{"formula": "rupture of the Si–O linkage of Si(OH)F2-OH by HF acting together with H3O⁺ in water", "case": "reactants plus 3 explicit H2O, preformed etchant complex conc. 1 M, associative mechanism", "xc": "DLPNO-CCSD(T)/CBS//B3LYP-D4 plus ωB97M-V/SMD solvation", "remark": "this method missed its lab check", "ΔGRC relative to isolated reactants (T = 25 °C) [kJ mol⁻¹]": 34.0, "Gibbs free energy of the first transition state (Si-F bond formation) relative to the separated reactants at 25 °C [kJ mol⁻¹]": 51.2, "free energy of intermediate 1 (adduct) at 25 °C with respect to the separated reactants [kJ mol⁻¹]": 20.3, "relative Gibbs energy of TS2 (hydrogen transfer, 25 °C, separated reactants as zero) [kJ mol⁻¹]": 22.6, "Gibbs free energy of the second intermediate (adduct) relative to the separated reactants at 25 °C [kJ mol⁻¹]": 6.6, "Gibbs energy ΔG of the Si–O bond-breaking transition state TS3 at 25 °C referenced to infinitely separated reactants [kJ mol⁻¹]": 21.3}
{"formula": "(11-20) Si2 V1 surface", "sg": "P6222, #180", "case": "outer planes as cut: VSi2/V2Si2/Si2/VSi2 at depths of 0.0/1.1/1.2/2.3 Å", "xc": "rev-vdW-DF2", "remark": "not checked against measurements", "surface energy γ [J m-2]": 2.40}
{"formula": "cyclo[CH2CH2CH2CH2CH] adsorbed on Rh(111)", "xc": "rev-vdW-DF2", "remark": "some starts fell apart, so it may be short-lived", "nearest surface Rh distance from adsorbate C [Å]": 2.11, "nearest surface Rh distance from adsorbate H [Å]": 1.95, "longest C–C bond in the adsorbed species [Å]": 1.54, "d(C–H) in the adsorbate [Å]": 1.15}
{"formula": "gaseous WO(NH2)", "case": "name: amidooxotungsten", "xc": "ωB97M-V without VV10//ωB97X-D3(BJ)", "total dipole moment [D]": 3.93}
{"formula": "the aqueous cleavage of the Si-N bond of Si(NH2)3-NH2 (a cluster model of silicon nitride) by NH2O⁻", "case": "3 further explicit waters, etchant at 1 mol/L, associative path", "xc": "ωB97M-V/SMD//B3LYP-D4", "remark": "this method missed its lab check", "ΔGRC relative to isolated reactants (T = 25 °C) [kJ mol⁻¹]": 22.0, "Gibbs free energy of the first transition state (Si-O bond formation) relative to the separated reactants at 25 °C [kJ mol⁻¹]": 51.8, "free energy of intermediate 1 (adduct) at 25 °C with respect to the separated reactants [kJ mol⁻¹]": 39.4, "relative Gibbs energy of TS2 (hydrogen transfer, 25 °C, separated reactants as zero) [kJ mol⁻¹]": 39.5, "Gibbs free energy of the second intermediate (adduct) relative to the separated reactants at 25 °C [kJ mol⁻¹]": 17.4, "Gibbs energy ΔG of the Si–N bond-breaking transition state TS3 at 25 °C referenced to infinitely separated reactants [kJ mol⁻¹]": 27.4}
{"formula": "cubic BAs", "case": "Be dopant on a B site (BeB), net charge -1 e", "xc": "HSE06", "isotropic on-site force constant of Be [eV/Å²]": 14.6}
{"formula": "amorphous In-Ga-Zn oxide (In:Ga:Zn = 2:1:3)", "case": "O atom (of a hydroxyl; neighbours Zn at 2.01 Å (which has 4 O), Zn at 2.02 Å (4 O), Zn at 2.04 Å (4 O); H at 0.979 Å; 0.98 Å from the defect) at interstitial H (charge +1; as a hydroxyl; nearest metals Zn at 2.5 Å, Zn at 2.5 Å, In at 2.7 Å, Zn at 2.7 Å and In at 3.0 Å)", "xc": "LAK on r²SCAN geometries", "remark": "such values missed their lab check; a learned potential made the glass", "¹⁷O C_Q [MHz]": -5.84, "asymmetry parameter η of the electric field gradient tensor": 0.46}
{"formula": "clean copper (111) surface", "case": "tetraisopropoxohafnium adsorbed on a full inhibitor layer of acetylacetone (enol) (bound by Hacac → C5H7O2* + ½ H2; 2.7 per nm²), less one molecule per cell,, supercell area of 1.48 nm²", "xc": "r²SCAN+rVV10", "remark": "not checked against measurements", "molecular E_ads, negative for exothermic adsorption [eV]": -1.09}
{"formula": "CH2NH(ads) → CH2N(ads) + H(ads) on NiAl(110) with mixed Al/Ni termination", "xc": "RPBE//rev-vdW-DF2", "energy barrier for the surface reaction from the adsorbed initial state [eV]": 1.07, "transition-state energy relative to the gas-phase reactant [eV]": 0.71}
{"formula": "the gas-phase ion-pair formation e⁻ + YCl2(OMe) → YCl2⁺ + OCH3⁻ + e⁻", "xc": "CCSD(T)//ωB97X-D3(BJ)", "remark": "not checked against measurements", "thermochemical onset at 0 K [eV]": 10.26}
{"formula": "γ-ZrH", "case": "structure optimized with r2SCAN", "xc": "PBEsol", "vF (Fermi-surface average) [×10⁵ m/s]": 4.11}
{"formula": "interstitial H solute at the Σ5 symmetric tilt grain boundary with boundary plane (210) and tilt axis [001] in L1_2-structured Al3Sc", "case": "0.89 solute atoms/nm²", "xc": "r2SCAN", "remark": "not checked against measurements", "segregation energy at the most favorable site relative to the corresponding bulk Al3Sc site, negative if segregating [eV]": -0.47}
{"formula": "TiCl4 adsorbed on a free monolayer of MoS2", "case": "coverage 0.72 per nm², intact", "xc": "r²SCAN+rVV10", "surface deformation energy [eV]": 0.00, "ΔE_def of the adsorbate [eV]": 0.00, "E_int between the deformed adsorbate and surface [eV]": -0.41, "ΔEc,nl on adsorption (nonlocal dispersion term) [eV]": -0.32, "ΔE_ZPE on adsorption [eV]": 0.01, "largest harmonic wavenumber of the adsorbed species [1/cm]": 501}
{"formula": "neutral Mo atom interacting with a neutral Sb atom in vacuum", "case": "lowest potential curve found, separated-atom asymptote set to zero", "xc": "scalar-relativistic r²SCAN", "remark": "not checked against measurements", "interatomic potential at 0.35 Å [eV]": 8404.8, "interatomic potential at 0.4 Å [eV]": 5766.9, "interatomic potential at 0.45 Å [eV]": 4135.8, "interatomic potential at 0.5 Å [eV]": 3071.8, "interatomic potential at 0.6 Å [eV]": 1768.1, "interatomic potential at 0.7 Å [eV]": 1025.7}
{"formula": "A-La2O3", "case": "interstitial Ru atom (Ru_i), chemical potentials referenced to the elemental phases", "xc": "rev-vdW-DF2 with HSE06 band edges", "remark": "a lower state may be missing; not checked against measurements", "midgap formation energy [eV]": 3.50, "equilibrium charge state for a mid-gap Fermi level [e]": 2}
{"formula": "Si2N2O", "sg": "Cmc21", "case": "Sn on Si's site, charge -1, spin 1/2, about C1 symmetry, nucleus: Sn with 1 O at 2.02 Å and 3 N at 2.05 to 2.11 Å, part of the defect and with the most spin", "xc": "DD-PBE0 on HSE06 geometries", "remark": "this charge is never the stable one", "spin density integrated over the atom's Voronoi cell [electrons]": 0.445}
{"formula": "adsorbate-free W(110)", "case": "C atom (in CH3; bonded to 3 H, and to 3 W of the surface; one of 2 alike) of reacted InMe3 (split into CH3In (on W) and 2 × CH3 (on W)), surface coverage 0.88 nm⁻²", "xc": "r²SCAN on r²SCAN+rVV10 geometries", "remark": "other products may be lower", "Bader effective charge of carbon in the ground state [e]": -0.68, "net Bader charge of the core-ionized carbon atom, core-hole charge included [e]": -1.31, "number of electrons gained by the adsorbate on core-hole formation from Bader analysis, which overestimates the charge transfer": 0.62}
{"formula": "a-Al2O3 with 7.2 F/nm²", "case": "reaction MoOCl4 → MoOCl3* + Cl*, supercell area of 1.11 nm²", "xc": "ωB97M-V//r²SCAN+rVV10", "remark": "r2SCAN+rVV10 missed its lab check on barriers; includes a rearrangement of the surface; one patch of a glass that a learned potential made; the slab has a lower form", "reaction barrier from the adsorbed state [eV]": 0.53}
{"formula": "Si(110):H (1 H on each outermost Si)", "case": "recoil ejection of SiH from the surface, 10.53 eV center-of-mass recoil of SiH along the outward normal, with its Si atom 1.22 Å below the highest atom and 3 Si-Si bonds to the substrate, cell area 1.25 nm², T = 0 K, one trajectory", "xc": "r²SCAN molecular dynamics", "net restoring force F acting on the recoiling SiH at 76.14 fs [eV/Å]": 0.36, "net restoring force F acting on the recoiling SiH at 98.74 fs [eV/Å]": 0.59}
{"formula": "beta-MoSi2", "sg": "P6222, #180", "case": "interstitial B atom (B_i)", "xc": "HSE06", "dNN(B–Si) at q = +3 [Å]": 1.98, "dNN(B–Si) at q = +2 [Å]": 1.97, "dNN(B–Si) at q = +1 [Å]": 1.91, "dNN(B–Si) at q = -1 [Å]": 1.86}
{"formula": "Ga1 P1", "sg": "F-43m, #216", "case": "(111) intrinsic stacking fault, εxx = εyy = +2%, with x and y in the plane", "xc": "r2SCAN", "normal displacement across the fault (positive for expansion) [Å]": 0.044, "−eΔφ across the fault, going toward the cation face (φ = electrostatic potential) [eV]": 0.002}
{"formula": "amorphous In-Ga-Zn oxide (In:Ga:Zn = 2:1:2)", "case": "O atom (neighbours Zn at 1.94 Å (which has 4 O), Zn at 2.05 Å (4 O), In at 2.15 Å (6 O), In at 2.21 Å (5 O)), defect-free, quenched sample 4, 1 eV broadening, energy scale calibrated to ZnO's measured peak", "xc": "r²SCAN with a full core hole", "remark": "such values missed their lab check; a learned potential made the glass", "X-ray absorption onset E_onset at the O K edge (0.25 Mb criterion) [eV]": 531.76, "O K-edge absorption centroid position in the 528–548 eV window [eV]": 538.45, "oxygen K-edge absorption peak energy (1st of 2 peaks) [eV]": 533.4, "energy position of oxygen K-edge XANES peak 2 of 2 [eV]": 536.2}
{"formula": "hydrogenated amorphous silicon carbonitride (SiCN:H) with 21% H (modelled as Si46N32C26H28)", "case": "one HCl molecule, at one cell's lowest site, centred 2.45 Å from the nearest atom of the undisturbed glass, closest contact H to N 1.73 Å", "xc": "r²SCAN on r²SCAN+rVV10 geometries", "remark": "not checked against measurements; the glass is a bond-switching model; bonds of the glass change; for the intact gas, which may also react with the glass; counted from a lower form of the glass", "dissolution energy (referenced to the free gas, negative if favorable) [eV]": -0.27}
{"formula": "Cl-adsorbed Pt(111) (θ = 15.0 Cl/nm², initially adsorbate-free surface)", "case": "cell area 0.80 nm²", "xc": "r²SCAN+rVV10", "remark": "a rebuilt layer, which a real surface needn't reach; r2SCAN+rVV10's magnetism here may be an artefact", "average Bader partial charge on added Cl with 2-fold Pt coordination and at least one bonded Pt more than 0.6 Å above it [e]": -0.28, "⟨d(Cl–Pt)⟩ for added Cl with 2-fold Pt coordination and at least one bonded Pt more than 0.6 Å above it [Å]": 2.334}